Calculated properties

formula; symmetry; system; method; remark; result
zircon-type YAsO4; No. 141; -; PBEsol; -; electron effective mass 0.46 electron masses
RbNaTeBr6; P312; neutral Rb interstitial, 27-atom cell; PBEsol; -; "net spin moment of the cell 1 μB; largest spin moment on one atom 0.121 μB"
Mg3Ru2PtSn3; No. 189; (10-10) facet, 19.4 Å film; BEEF-vdW; doubtful: it includes the strain energy of another functional's geometry; surface energy 1.08 J/m²
Sc6As2S; No. 12; -; r2SCAN; -; mean distance from Sc to its 2 nearest neighbours 2.659 Å
Pd12Au3Bi; No. 123; neutral gold-on-palladium antisite (site 1 of 5), 32-atom cell; r2SCAN; -; "mean outward shift of the defect site's first shell of neighbours 0.017 Å; largest shift of a host atom 0.028 Å"
ordered InP0.5Sb0.5; No. 11; -; r2SCAN; -; "lattice constant a 3.198 Å; lattice constant b 5.586 Å; lattice constant c 10.88 Å; density 6.534 g/cm³; mean distance to the nearest neighbour 2.801 Å; β of the conventional cell 90.22 °"
CoNiCu3; -; (11-20) film, about 7 Å thick; BLYP; -; magnetic moment 0.37 μB per atom
Ta2WC3; No. 139; (001) facet, 6.6 Å film; HSE06; doubtful: it includes the strain energy of another functional's geometry; surface energy 1.51 J/m²
Co6BGe2; No. 189; neutral boron-on-germanium antisite, 27-atom cell; PBEsol+DMFT; -; "largest lasting moment of a d shell in the paramagnet 0.559 μB; largest instantaneous moment of a d shell 1.521 μB"
LiMnSb; No. 129; neutral antimony-on-manganese antisite, 24-atom cell; HSE06; -; "calculated gap between filled and empty levels 0.000 eV; net spin moment of the cell 4 μB; largest spin moment on one atom 4.369 μB"
LiCuZnHfS4; No. 16; -; SevenNet-0 (machine-learned potential); -; volume 20.9 Å³ per atom
CrRh3; No. 221; -; PBEsol; -; lattice constant a 3.739 Å
ordered Mo0.5W1.5OsTe4; No. 1; -; HSE06; -; calculated band gap 0.79 eV
CoPt2Pd; No. 166; (11-20) facet, 8.1 Å film; r2SCAN; -; work function 4.86 eV
Sc2GeTe; No. 166; -; r2SCAN; -; "lattice constant a 4.015 Å; lattice constant c 20.12 Å"
HfNiGe; F-43m; -; DD-r²SCANH; -; "calculated widest gap near the Fermi level 0.869 eV; calculated gap between filled and empty levels 0.869 eV"
Pd2AgSn4; R-3m; (10-11) surface, 11.2 Å film; r2SCAN; -; "mean distance to the nearest neighbour 2.715 Å; distance between the film's outermost nuclei 9.612 Å; shortest distance between two atoms 2.672 Å"
CoCu6Al; R-3m; (11-20) surface, 4.0 Å film; HSE06; -; work function 4.46 eV
Nb6CoRh; No. 200; -; PBEsol; -; "density of states within about 0.4 eV of the Fermi level 0.969 states/eV per atom; shear modulus (Hill average) 90.39 GPa; Young's modulus (Hill average) 237.6 GPa; elastic constant C11 399.0 GPa; elastic constant C12 120.3 GPa; elastic constant C44 67.16 GPa"
PdAu7; Fm-3m; -; OFR2; -; density of states within about 0.4 eV of the Fermi level 0.299 states/eV per atom
Co4Pd3; No. 156; cadmium on the palladium site (site 1 of 6), 16.7% Cd; HSE06; -; "density of states within about 0.4 eV of the Fermi level 0.408 states/eV per atom; spin polarisation near the Fermi level -41.21 %; net spin moment of the cell 17.92 μB; largest spin moment on one atom 2.349 μB"
W2MoAl3N6; P3m1; -; r²SCAN+rVV10; -; "density of states within about 0.4 eV of the Fermi level 0.280 states/eV per atom; spin polarisation near the Fermi level -26.57 %; largest spin moment on one atom 0.332 μB"
Ge7Si5; No. 6; neutral silicon-on-germanium antisite (site 3 of 7), 24-atom cell; r2SCAN; -; "calculated widest gap near the Fermi level 0.708 eV; calculated gap between filled and empty levels 0.708 eV"
Rb2AgNbS4; Fddd; (010) surface, 16.9 Å film; HSE06; -; calculated band gap 2.52 eV
ordered Ga0.2Al0.8N; No. 87; lead on the gallium site, 1 in 4; HSE06; -; "calculated widest gap near the Fermi level 2.120 eV; calculated gap between filled and empty levels 0.282 eV; net spin moment of the cell 1 μB; largest spin moment on one atom 0.232 μB"
CdSn2O2Br2; C2/m; sheet, 1 layer; r²SCAN+rVV10; -; electron affinity 3.27 eV
LiBaBi; No. 194; (11-20) facet, 9.9 Å film; PBEsol; -; electron affinity 2.64 eV
MoCu3Se4; No. 215; neutral vacant selenium site, 32-atom cell; r2SCAN; doubtful: the average over energy may be far from the value at the Fermi level itself, and can even change the other way; density of states within about 0.4 eV of the Fermi level 0.562 states/eV per atom
Pd3S; No. 63; (100) facet, 7.3 Å film; r²SCAN+SOC; doubtful: it includes the strain energy of another functional's geometry; surface energy 1.36 J/m²
Ti4InN2S; No. 187; cadmium on the indium site, 1 in 4; r²SCAN+D3(BJ)-ATM; -; substitution energy 0.30 eV
Ca5Cu2Cd; No. 140; neutral vacant cadmium site, 32-atom cell, from the pure elements; SG4; doubtful: it includes the strain energy of another functional's geometry; formation energy 1.20 eV
ordered CdSe0.125Te0.875; No. 160; chlorine on the tellurium site (site 5 of 7), 14.3% Cl; TASK; doubtful; "net spin moment of the cell 0.111 μB; largest spin moment on one atom 0.039 μB"